1. 4H-SiC (P6_3mc, #186), point defect Ag_Si, 4H polytype, charge +1, spin 1, on the hexagonal site of Si, about C1 symmetry, nucleus: C with 4 Si at 1.88 to 1.89 Å, 2.9 Å from the atom with the most spin, mean of 2 alike: DFT-HSE06 isotropic ¹³C hyperfine coupling constant 6.58 MHz, ¹³C anisotropic hyperfine parameter b (A∥ = a + 2b) 2.12 MHz, atomic spin population (Voronoi partitioning) 0.038 electrons, s-projected spin magnetization within the atom's PAW sphere 0.003 electrons, atomic p spin population ρp (PAW sphere) 0.021 electrons
2. diamond (C), point defect Tc_C, charge +1, spin 1, about Td symmetry, nucleus: C with 4 C at 1.52 to 1.55 Å, 3.93 Å from the atom with the most spin, mean of 12 alike: r2SCAN on HSE06 geometries (remark: in a test radical the isotropic part was over 25% off the all-electron value) isotropic ¹³C hyperfine coupling constant 1.36 MHz, ¹³C anisotropic hyperfine parameter b (A∥ = a + 2b) 0.51 MHz